According to r2SCAN+rVV10, BaGd₂S₄ (space group Pnma) has a b-axis electron effective mass of 0.35 m₀, an electron m* (∥ c) of 0.71 m₀ and an a-axis electron effective mass of 1.1 m₀. According to r2SCAN meta-GGA, NiPt (space group P4/nmm) has a C11 of 385 GPa, a C12 of 154 GPa, a C13 of 203 GPa, a C33 of 275 GPa, a C44 of 122 GPa and a C66 of 90.6 GPa. According to r2SCAN meta-GGA, Ti₂Sn (space group I4/mmm) has a per-atom electron population of the occupied Ti(3d) states of 3.0, a DOS-weighted average of E − E_F over occupied Ti 3d states of -1.38 eV, a per-atom electron population of the occupied Sn(5s) states of 1.4, a DOS-weighted average of E − E_F over occupied Sn 5s states of -8.15 eV, a per-atom electron population of the occupied Sn(5p) states of 3.1 and a DOS-weighted average of E − E_F over occupied Sn 5p states of -3.17 eV. According to r2SCAN meta-GGA, Ge(SeO₃)₂ (space group P2₁/c) has a m_h* (∥ b) of 3.6 m₀, a hole effective mass at 9° from the c* axis of 6.6 m₀ and a m_h* (9° from a) of 14 m₀. At the r2SCAN shifted to the HSE06 gap level, Na₂BaCuV₂O₈ (space group C2/c) shows a refractive index n_b at 589 nm of 1.94, a refractive index n at 30° from [100] (λ = 589 nm) of 1.95 and a n (λ = 589 nm, E at 33° to c) of 1.96. According to r2SCAN meta-GGA, Eu2Sc2Sn2O (space group I4/mmm) has a total magnetic moment per atom of 1.99 μB per atom. According to r2SCAN+rVV10, Ba₂AgGaS₄ (space group P2₁/c) has a C46 of 0.6 GPa. According to r2SCAN meta-GGA, AgRhO₃ (space group Pmma) has a heat of formation of -0.57 eV/atom. At the r2SCAN meta-GGA level, PtSi₄P₄ (space group P1) shows a bulk modulus of 106 GPa. According to r2SCAN+U, KLiVF₆ (space group C2) has a V–F nearest-neighbor distance of 1.84 Å, a Li–F nearest-neighbor distance of 1.98 Å and a K–F nearest-neighbor distance of 2.64 Å. At the r2SCAN meta-GGA level, ScZrIn (space group P6₃/mmc) shows a C11 of 152 GPa, a C12 of 74.7 GPa, a C13 of 39.0 GPa, a C33 of 153 GPa and a C44 of 48.4 GPa. According to r2SCAN+U, MnFe(PO₄)₂ (space group Pmn2₁) has an a-axis electron effective mass of 0.91 m₀, a b-axis electron effective mass of 2.8 m₀ and an electron m* (∥ c) of 6.0 m₀. At the r2SCAN meta-GGA level, Y₄Ni₂C₅ (space group Pmm2) shows a per-atom electron population of the occupied Y(4d) states of 2.0, a DOS-weighted average of E − E_F over occupied Y 4d states of -3.10 eV, a per-atom electron population of the occupied Ni(3d) states of 8.7, a DOS-weighted average of E − E_F over occupied Ni 3d states of -2.51 eV, a per-atom electron population of the occupied C(2p) states of 3.3 and a DOS-weighted average of E − E_F over occupied C 2p states of -4.30 eV. At the r2SCAN+rVV10 level, UV₂Se₆ (space group C2/m) shows a DOS-weighted average of E − E_F over occupied Se 4p states of -2.47 eV. According to r2SCAN+rVV10, Ba₆Sn₇S₂₀ (space group C2/c) has a hole effective mass m_h* at 17° to the [101̄] axis of 1.4 m₀, a m_h* (∥ b) of 4.2 m₀ and a hole effective mass m_h* at 13° to the [101] axis of 4.8 m₀. At the r2SCAN meta-GGA level, Ag₂Zn₉In (space group R3̄m) shows an average volume per atom of 15.8 Å³ per atom.